triclinic TaI2Cl3 in No. 2, I vacancy (VI), Wyckoff site 2i, x = 0.5, y = 0.61, z = 0.35 / r²SCAN+rVV10 with HSE06 band edges (remark: further charges may be stable) / 300 K emission peak width (FWHM) for capture of a VBM hole by the 0 charge state 0.27 eV
tetragonal Mg2CdZnSe4 (magnesium cadmium zinc selenide) in No. 121, Mg vacancy (VMg) / r²SCAN+rVV10 with HSE06 band edges (remark: further charges may be stable) / emission FWHM at 300 K for electron capture in charge state -1 0.39 eV
wurtzite beryllium oxide in No. 186, substitutional F on the O site (FO) / r²SCAN with HSE06 band edges (remark: further charges may be stable) / 300 K emission peak width (FWHM) for capture of a VBM hole by the -1 charge state 1.17 eV
rhombohedral Ti3W(PO4)6 in No. 146, substitutional N on the O site (NO), at (0.18, 0.72, 0.83) on the 9b Wyckoff position / r²SCAN with HSE06 band edges / 300 K emission peak width (FWHM) for capture of a VBM hole by the -1 charge state 0.74 eV
Ag2CdZn3Ga2S8 in P1, Zn vacancy, site 1a at 0.49 0.83 0.76 / r²SCAN with HSE06 band edges (remark: further charges may be stable) / emission FWHM at 300 K for electron capture in charge state -1 0.29 eV
monoclinic Y2O2(O2) in No. 12, substitutional Cl on the O site (ClO), Wyckoff site 4i, x = 0.41, y = 0, z = 0.56 / r²SCAN with HSE06 band edges / emission FWHM at 300 K for electron capture in charge state 0 0.74 eV
orthorhombic Mg2VN3 (magnesium vanadium nitride) in No. 36, substitutional Ni on the Mg site (Ni_Mg) / r²SCAN with HSE06 band edges (remark: further charges may be stable) / emission FWHM at 300 K for electron capture in charge state +1 0.45 eV
trigonal BiB2O4F in No. 145, B vacancy (VB), position 3a, x/a = 0.02, y/b = 0.4, z/c = 0.45 / r²SCAN with HSE06 band edges (remark: further charges may be stable) / emission FWHM at 300 K for electron capture in charge state -2 0.73 eV
calcium metagermanate perovskite in No. 62, Ca antisite on the Ge site (CaGe) / r²SCAN with HSE06 band edges (remark: further charges may be stable) / emission FWHM at 300 K for electron capture in charge state -1 0.78 eV
Ag2HgGeS4 in I-42m, S vacancy / r²SCAN with HSE06 band edges / 300 K emission peak width (FWHM) for capture of a VBM hole by the +1 charge state 0.38 eV
hexagonal ordered W0.25Mo0.75Se2 in No. 187, Mo vacancy (VMo), 2h position, fractional coordinates 1/3, 2/3, 0.25 / r²SCAN+rVV10 with HSE06 band edges (remark: further charges may be stable) / emission FWHM at 300 K for electron capture in charge state 0 0.21 eV
MgZnS2 in P-4m2, Mn on Mg's site / r²SCAN with HSE06 band edges (remark: Its formation energy is below zero at every Fermi level, so either the crystal takes up this defect in bulk, or a competing phase that would limit it isn't listed) / emission FWHM at 300 K for electron capture in charge state +1 0.36 eV
orthorhombic BaCaMgAsP in No. 36, substitutional C on the P site (CP) / r²SCAN+rVV10 with HSE06 band edges / emission FWHM at 300 K for electron capture in charge state 0 0.32 eV
orthorhombic SrCu2GeSe4 in No. 40, substitutional Co on the Cu site (CoCu) / r²SCAN with HSE06 band edges (remark: further charges may be stable) / emission FWHM at 300 K for electron capture in charge state +1 0.26 eV
rhombohedral Ba2Zr7O16 (barium zirconium oxide) in No. 148, O interstitial (O_i) / r²SCAN with HSE06 band edges (remark: further charges may be stable) / emission FWHM at 300 K for electron capture in charge state -1 0.76 eV
monoclinic Tl3Cu3Ta2S8 (thallium copper tantalum sulfide) in No. 5, Ta antisite on the Cu site (TaCu), multiplicity 4, Wyckoff letter c, fractional position 0.13, 0.25, 0.68 / r²SCAN+rVV10 with HSE06 band edges / 300 K emission peak width (FWHM) for capture of a VBM hole by the 0 charge state 0.27 eV